Computed values

Task: estimate the r2SCAN with spin–orbit coupling result for conduction electrons in OsSbSe [P2₁/c] (remark: The undoped crystal's own electrons and holes change the coefficient by 10 μV/K or more up to 10¹⁸ per cm³ at 900 K, and the second set's often at heavier doping and lower temperature too. Those values hang on the gap, and on giving electrons and holes the same relaxation time. r2SCAN usually makes a gap too narrow. HSE06 gives these bands a gap of 1.63 eV).
Answer: Seebeck coefficient (1e+18 cm⁻³ doping, 900 K) -390 μV K⁻¹, Seebeck coefficient (1e+19 cm⁻³ doping, 900 K) -605 μV K⁻¹, Seebeck coefficient (1e+20 cm⁻³ doping, 900 K) -416 μV K⁻¹ and Seebeck coefficient (1e+21 cm⁻³ doping, 900 K) -219 μV K⁻¹

Q: What does HSE06 with spin–orbit coupling give for hole transport in magnesium difluoride (MgF₂) [Pbcn] (remark: The holes are so heavy that they may hop rather than move in bands, which the calculation assumes)?
A: The Seebeck coefficient (1e+18 cm⁻³ doping, 900 K) is 946 μV K⁻¹, the Seebeck coefficient (1e+19 cm⁻³ doping, 900 K) is 748 μV K⁻¹, the Seebeck coefficient (1e+20 cm⁻³ doping, 900 K) is 550 μV K⁻¹ and the Seebeck coefficient (1e+21 cm⁻³ doping, 900 K) is 353 μV K⁻¹.

Q: What does r2SCAN with spin–orbit coupling give for hole transport in reidite-type hafnium orthosilicate?
A: The Seebeck coefficient (1e+18 cm⁻³ doping, 900 K) is 853 μV K⁻¹, the Seebeck coefficient (1e+19 cm⁻³ doping, 900 K) is 655 μV K⁻¹, the Seebeck coefficient (1e+20 cm⁻³ doping, 900 K) is 456 μV K⁻¹ and the Seebeck coefficient (1e+21 cm⁻³ doping, 900 K) is 261 μV K⁻¹.

Task: estimate the HSE06 with spin–orbit coupling result for conduction electrons in Ti₄Ca₃SrO₁₂ [Pm].
Answer: Seebeck coefficient (1e+18 cm⁻³ doping, 900 K) -762 μV K⁻¹, Seebeck coefficient (1e+19 cm⁻³ doping, 900 K) -563 μV K⁻¹, Seebeck coefficient (1e+20 cm⁻³ doping, 900 K) -367 μV K⁻¹ and Seebeck coefficient (1e+21 cm⁻³ doping, 900 K) -181 μV K⁻¹

Task: estimate the HSE06 with spin–orbit coupling result for conduction electrons in B2 strontium sulphide.
Answer: Seebeck coefficient (1e+18 cm⁻³ doping, 900 K) -656 μV K⁻¹, Seebeck coefficient (1e+19 cm⁻³ doping, 900 K) -459 μV K⁻¹, Seebeck coefficient (1e+20 cm⁻³ doping, 900 K) -269 μV K⁻¹ and Seebeck coefficient (1e+21 cm⁻³ doping, 900 K) -112 μV K⁻¹

Q: What does HSE06 with spin–orbit coupling give for hole transport in half-Heusler PtScSb?
A: The Seebeck coefficient (1e+18 cm⁻³ doping, 900 K) is 325 μV K⁻¹, the Seebeck coefficient (1e+19 cm⁻³ doping, 900 K) is 360 μV K⁻¹, the Seebeck coefficient (1e+20 cm⁻³ doping, 900 K) is 185 μV K⁻¹ and the Seebeck coefficient (1e+21 cm⁻³ doping, 900 K) is 69 μV K⁻¹.

Task: estimate the HSE06 with spin–orbit coupling result for conduction electrons in ScSiTe₃ [P3̄1m].
Answer: Seebeck coefficient (1e+18 cm⁻³ doping, 900 K) -537 μV K⁻¹, Seebeck coefficient (1e+19 cm⁻³ doping, 900 K) -478 μV K⁻¹, Seebeck coefficient (1e+20 cm⁻³ doping, 900 K) -284 μV K⁻¹ and Seebeck coefficient (1e+21 cm⁻³ doping, 900 K) -105 μV K⁻¹

Task: estimate the r2SCAN with spin–orbit coupling result for conduction electrons in AlSO₅H [C2/c].
Answer: Seebeck coefficient (1e+18 cm⁻³ doping, 900 K) -546 μV K⁻¹, Seebeck coefficient (1e+19 cm⁻³ doping, 900 K) -349 μV K⁻¹ and Seebeck coefficient (1e+20 cm⁻³ doping, 900 K) -165 μV K⁻¹

Q: What does r2SCAN with spin–orbit coupling give for conduction electrons in caesium telluride (Cs₂Te) [Pnma]?
A: The Seebeck coefficient (1e+18 cm⁻³ doping, 900 K) is -507 μV K⁻¹, the Seebeck coefficient (1e+19 cm⁻³ doping, 900 K) is -313 μV K⁻¹, the Seebeck coefficient (1e+20 cm⁻³ doping, 900 K) is -153 μV K⁻¹ and the Seebeck coefficient (1e+21 cm⁻³ doping, 900 K) is -68 μV K⁻¹.

Task: estimate the HSE06 with spin–orbit coupling result for conduction electrons in ScLaGeO₅ [C2/c].
Answer: Seebeck coefficient (1e+18 cm⁻³ doping, 900 K) -543 μV K⁻¹, Seebeck coefficient (1e+19 cm⁻³ doping, 900 K) -347 μV K⁻¹ and Seebeck coefficient (1e+20 cm⁻³ doping, 900 K) -164 μV K⁻¹

Q: What does HSE06 with spin–orbit coupling give for conduction electrons in AlSiSe [R3̄m]?
A: The Seebeck coefficient (1e+18 cm⁻³ doping, 900 K) is -674 μV K⁻¹, the Seebeck coefficient (1e+19 cm⁻³ doping, 900 K) is -476 μV K⁻¹, the Seebeck coefficient (1e+20 cm⁻³ doping, 900 K) is -281 μV K⁻¹ and the Seebeck coefficient (1e+21 cm⁻³ doping, 900 K) is -111 μV K⁻¹.

Q: What does HSE06 with spin–orbit coupling give for hole transport in GeP₂S₆ [R3]?
A: The Seebeck coefficient (1e+18 cm⁻³ doping, 900 K) is 823 μV K⁻¹, the Seebeck coefficient (1e+19 cm⁻³ doping, 900 K) is 624 μV K⁻¹, the Seebeck coefficient (1e+20 cm⁻³ doping, 900 K) is 426 μV K⁻¹ and the Seebeck coefficient (1e+21 cm⁻³ doping, 900 K) is 226 μV K⁻¹.

Task: estimate the r2SCAN with spin–orbit coupling result for hole transport in ordered MgTe₀.₈S₀.₂ [I4̄m2].
Answer: Seebeck coefficient (1e+18 cm⁻³ doping, 900 K) 708 μV K⁻¹, Seebeck coefficient (1e+19 cm⁻³ doping, 900 K) 510 μV K⁻¹, Seebeck coefficient (1e+20 cm⁻³ doping, 900 K) 318 μV K⁻¹ and Seebeck coefficient (1e+21 cm⁻³ doping, 900 K) 152 μV K⁻¹

Q: What does r2SCAN with spin–orbit coupling give for conduction electrons in MgNaBO₃ [C2/c]?
A: The Seebeck coefficient (1e+18 cm⁻³ doping, 900 K) is -542 μV K⁻¹, the Seebeck coefficient (1e+19 cm⁻³ doping, 900 K) is -346 μV K⁻¹ and the Seebeck coefficient (1e+20 cm⁻³ doping, 900 K) is -162 μV K⁻¹.

Q: What does r2SCAN with spin–orbit coupling give for conduction electrons in Ni2In-type calcium difluoride?
A: The Seebeck coefficient (1e+18 cm⁻³ doping, 900 K) is -589 μV K⁻¹, the Seebeck coefficient (1e+19 cm⁻³ doping, 900 K) is -391 μV K⁻¹, the Seebeck coefficient (1e+20 cm⁻³ doping, 900 K) is -202 μV K⁻¹ and the Seebeck coefficient (1e+21 cm⁻³ doping, 900 K) is -70 μV K⁻¹.

Q: What does r2SCAN with spin–orbit coupling give for holes in Mg3Se2S [Immm]?
A: The Seebeck coefficient (1e+18 cm⁻³ doping, 900 K) is 729 μV K⁻¹, the Seebeck coefficient (1e+19 cm⁻³ doping, 900 K) is 531 μV K⁻¹, the Seebeck coefficient (1e+20 cm⁻³ doping, 900 K) is 335 μV K⁻¹ and the Seebeck coefficient (1e+21 cm⁻³ doping, 900 K) is 159 μV K⁻¹.

Q: What does r2SCAN with spin–orbit coupling give for hole transport in ordered Sn₀.₇₅Ge₀.₂₅Te [R3m] (remark: The undoped crystal's own electrons and holes change the coefficient by 10 μV/K or more up to 10¹⁸ per cm³ at 300 K, up to 10¹⁹ at 600 K and up to 10¹⁹ at 900 K, and the second set's often at heavier doping and lower temperature too. Those values hang on the gap, and on giving electrons and holes the same relaxation time. r2SCAN usually makes a gap too narrow. HSE06 gives these bands a gap of 0.17 eV)?
A: The Seebeck coefficient (1e+18 cm⁻³ doping, 900 K) is 114 μV K⁻¹, the Seebeck coefficient (1e+19 cm⁻³ doping, 900 K) is 180 μV K⁻¹, the Seebeck coefficient (1e+20 cm⁻³ doping, 900 K) is 219 μV K⁻¹ and the Seebeck coefficient (1e+21 cm⁻³ doping, 900 K) is 92 μV K⁻¹.

Task: estimate the r2SCAN with spin–orbit coupling result for hole transport in K₂SiP₂ [Ibam].
Answer: Seebeck coefficient (1e+18 cm⁻³ doping, 900 K) 710 μV K⁻¹, Seebeck coefficient (1e+19 cm⁻³ doping, 900 K) 513 μV K⁻¹, Seebeck coefficient (1e+20 cm⁻³ doping, 900 K) 316 μV K⁻¹ and Seebeck coefficient (1e+21 cm⁻³ doping, 900 K) 122 μV K⁻¹

Q: What does r2SCAN with spin–orbit coupling give for hole transport in WSc₆O₁₂ [R3̄]?
A: The Seebeck coefficient (1e+18 cm⁻³ doping, 900 K) is 836 μV K⁻¹, the Seebeck coefficient (1e+19 cm⁻³ doping, 900 K) is 638 μV K⁻¹, the Seebeck coefficient (1e+20 cm⁻³ doping, 900 K) is 440 μV K⁻¹ and the Seebeck coefficient (1e+21 cm⁻³ doping, 900 K) is 245 μV K⁻¹.

Q: What does HSE06 with spin–orbit coupling give for hole transport in Pt₂TlS₃ [P3̄m1]?
A: The Seebeck coefficient (1e+18 cm⁻³ doping, 900 K) is 724 μV K⁻¹, the Seebeck coefficient (1e+19 cm⁻³ doping, 900 K) is 528 μV K⁻¹, the Seebeck coefficient (1e+20 cm⁻³ doping, 900 K) is 332 μV K⁻¹ and the Seebeck coefficient (1e+21 cm⁻³ doping, 900 K) is 144 μV K⁻¹.

Q: What does r2SCAN with spin–orbit coupling give for holes in CaAl2O4 [P21/m]?
A: The Seebeck coefficient (1e+18 cm⁻³ doping, 900 K) is 735 μV K⁻¹, the Seebeck coefficient (1e+19 cm⁻³ doping, 900 K) is 537 μV K⁻¹, the Seebeck coefficient (1e+20 cm⁻³ doping, 900 K) is 341 μV K⁻¹ and the Seebeck coefficient (1e+21 cm⁻³ doping, 900 K) is 168 μV K⁻¹.

Q: What does HSE06 with spin–orbit coupling give for electrons in GaH2(BH4) [C2/c]?
A: The Seebeck coefficient (1e+18 cm⁻³ doping, 900 K) is -696 μV K⁻¹, the Seebeck coefficient (1e+19 cm⁻³ doping, 900 K) is -498 μV K⁻¹, the Seebeck coefficient (1e+20 cm⁻³ doping, 900 K) is -304 μV K⁻¹ and the Seebeck coefficient (1e+21 cm⁻³ doping, 900 K) is -127 μV K⁻¹.

Task: estimate the r2SCAN with spin–orbit coupling result for hole transport in AuSbO₃ [C2/m] (remark: The undoped crystal's own electrons and holes change the coefficient by 10 μV/K or more up to 10²⁰ per cm³ at 300 K, up to 10²⁰ at 600 K and up to 10²¹ at 900 K, and the second set's often at heavier doping and lower temperature too. Those values, of which some even have their sign reversed, hang on the overlap, and on giving electrons and holes the same relaxation time. r2SCAN can close a real gap. HSE06 gives these bands a gap of 0.44 eV).
Answer: Seebeck coefficient (1e+18 cm⁻³ doping, 900 K) -33 μV K⁻¹, Seebeck coefficient (1e+19 cm⁻³ doping, 900 K) -29 μV K⁻¹, Seebeck coefficient (1e+20 cm⁻³ doping, 900 K) 2 μV K⁻¹ and Seebeck coefficient (1e+21 cm⁻³ doping, 900 K) 88 μV K⁻¹

Task: estimate the HSE06 with spin–orbit coupling result for conduction electrons in zinc-blende Ge₀.₅Si₀.₅.
Answer: Seebeck coefficient (1e+18 cm⁻³ doping, 900 K) -625 μV K⁻¹, Seebeck coefficient (1e+19 cm⁻³ doping, 900 K) -458 μV K⁻¹, Seebeck coefficient (1e+20 cm⁻³ doping, 900 K) -265 μV K⁻¹ and Seebeck coefficient (1e+21 cm⁻³ doping, 900 K) -114 μV K⁻¹